Computed values

formula  symmetry  method  volume [Å³ per atom]
In2AlGaS2Se2  #6  HSE06+D3  26.0
Mg4Se3S  #221  PET-OMAD-S+D3(BJ) (machine-learned potential)  18.7